{"compound": "the gas-phase dissociative ionization e⁻ + InMe(NHMe) → InMe + NHMe⁺ (rearranged) + 2 e⁻", "method": "ωB97M-V//ωB97X-D3(BJ)", "remark": "not checked against measurements", "thermochemical threshold energy at 0 K [eV]": 7.24}
{"compound": "clean (101̄0) surface of AlN", "system": "reaction In(CH3)3(g) → In(CH3)2* + CH3* (dissociative adsorption; In(CH3)2 goes to the N atom and CH3 to the Al atom) at two top atoms that surface each other across a trough (bare Al and bare N), 1.23 nm² simulation cell", "method": "r2SCAN+rVV10", "remark": "this method missed its lab check on barriers; no saddle was found; the barrier from the intact adsorbed state is unknown", "activation barrier (from the start of the path) [eV]": 0.00}